First-principles data

N2H4* on Ru(10-15) bearing 2.4 pre-adsorbed N,N′-dimethylacetamidinate (Me-amd) ligands per nm², 1.69 nm² cell, Me-amd: N,N'-dimethylacetamidinate / RPBE//rev-vdW-DF2 (remark: the same calculation in rev-vdW-DF2 missed its lab check on clean surfaces) / adsorption energy (negative if bound): -0.28 eV
OH on the bare (110) surface of rutile GeO2, non-dissociative adsorption, θ = 0.93 nm⁻² / RPBE-D3//r2SCAN+rVV10 (remark: not checked against measurements; a self-trapped state could be lower; the gap nearly closes, so it's sensitive to the cell and method; depends on the slab's thickness) / adsorption energy (negative if bound): -1.38 eV